Computed values

compound; method; remark; segregation energy of the defect from the CuAl₂ lattice interior (negative = trapped at the boundary) [eV]
diffusion of the pair of substitutional W and a vacancy on Al sites along the (211) twin boundary in θ-CuAl2; PBEsol; not checked against measurements; -1.03